First-principles data

When the (001) surface plane of ZnTa2O6 (zinc tantalate) in P4_2/mnm, No. 136 (4.6 Å film) is calculated with PET-OMat-S (machine-learned potential), the E_surf is 2.38 J/m^2.

We ran AM05 on the AlAgAu2(110) surface in P4/mmm, No. 123 (8.7 Å film) (remark: doubtful: it includes the strain energy of another functional's geometry) and found that its E_surf is 1.19 J/m^2.

We ran DFT-r2SCAN on the AlInSe2(100) surface in P-1, No. 2 (14.8 Å film) (remark: doubtful: it includes the strain energy of another functional's geometry) and found that its E_surf is 0.47 J/m^2.

When the RhLiNa2H6(110) surface in Fm-3m, No. 225 (7.6 Å film) is calculated with WC (remark: doubtful: it includes the strain energy of another functional's geometry), the E_surf is 0.65 J/m^2.

When the Cd5SSeTe3(010) surface in Cm, No. 8 (8.9 Å film) is calculated with HISS (remark: doubtful: it includes the strain energy of another functional's geometry), the E_surf is 0.28 J/m^2.

When the ilmenite nickel titanium oxide(11-20) surface in R-3, No. 148 (5.0 Å film) is calculated with LDA+U (remark: not the ground state; doubtful: it includes the strain energy of another functional's geometry), the E_surf is 1.89 J/m^2.

When the CoTa(010) surface in Cmcm, No. 63 (8.3 Å film) is calculated with HISS (remark: doubtful: it includes the strain energy of another functional's geometry), the E_surf is 3.14 J/m^2.

We ran r²SCAN+D3(BJ) on the (010) surface of Li3AlGa2O6 in Cm (9.2 Å film) and found that its E_surf is 1.10 J/m^2.